Computed values

We ran r²SCAN+rVV10 on the etch step (*Si)2(*SiF)GeF + HF(g) → (*Si)(*SiF)GeF2 + *SiH (HF breaking the Ge-Si back bond; Ge in place of the reacting Si atom) on mono-F-terminated Si(100)-(2×1) (one F bonded to each dimer atom) (in-plane supercell area: 1.18 nm2) and found that its Ge-F separation at the saddle point (bond formed in the reaction) is 1.97 Å, its Si-H separation at the saddle point (bond formed in the reaction) is 1.88 Å, its F-H separation at the saddle point (bond broken in the reaction) is 1.11 Å, its Ge-Si separation at the saddle point (bond broken in the reaction) is 2.94 Å and its ω$_{imag}$ at the TS, lower bound on its absolute value is 660 1/cm.

We ran r²SCAN+rVV10 on the etch step (*Ge)3Ge(OH) + HF(g) → (*Ge)2GeF(OH) + *GeH (HF breaking the Ge-Ge back bond) on Ge(111) with a single hydrogen atom chemisorbed on each first-layer germanium atom (lateral cell size: 1.25 nm²) and found that its Ge-F distance at the transition state (a bond that the reaction forms) is 2.03 Å, its Ge-H distance at the transition state (a bond that the reaction forms) is 1.76 Å, its scissile F–H bond length in the transition structure is 1.18 Å, its TS bond distance of the Ge–Ge bond cleaved in the reaction is 3.07 Å and its lower bound on the wavenumber of the unstable (imaginary) mode at the TS is 754 1/cm.